Ba1 Ca1 O7 Pa2 [I$\bar{4}$m2, No. 119]; DFT (r2SCAN); electron eff. mass (ab plane): 16 m_e